First-principles data

At the r2SCAN molecular dynamics level, the recoil ejection of F from the surface of hydroxylated monoclinic HfO2(-111) (2.3 terminal and 2.3 bridging OH per nm²) with OH replaced by F at 3.1 per nm² (kick along the outward normal to the F atom, which has 2 F-Hf bonds to the surface and lies 0.81 Å below the highest atom, 1.31 nm² cell at 0 K) (remark: not checked against measurements; it probably comes clear as an ion, and the cost of making it neutral is counted; from the kinematics of one elastic head-on hit from behind, so not a sputtering threshold) shows a He ion energy at which the maximum energy transfer equals the threshold recoil energy of 13.6 eV, a Ne ion energy at which the maximum energy transfer equals the threshold recoil energy of 7.80 eV, an Ar ion energy at which the maximum energy transfer equals the threshold recoil energy of 8.92 eV, a Kr ion energy at which the maximum energy transfer equals the threshold recoil energy of 12.9 eV, a Xe ion energy at which the maximum energy transfer equals the threshold recoil energy of 17.6 eV and a minimum incident electron energy to transfer the threshold recoil energy of 63.5 keV.